- (101)-oriented alpha-cristobalite SiO$_2$ with 4.9 Q3 Si-OH surface sites per nm², band of the bend of OH bonded to Hf and Si (one mode per cell) at the reacting site after the step O-HfCl3* + O → O-HfOCl2* + Cl (earlier: HfCl4 binds at O-H and loses Cl as HCl), 1.6 nm² cell: r2SCAN+rVV10 (remark: such values missed their lab check in r2SCAN+rVV10; the product may have lower forms) ν̃_harm 1055 cm-1